Simulation summary

At the r²SCAN level, Mg15Zn in P-6m2 shows a theoretical band-gap energy of 0.00 eV.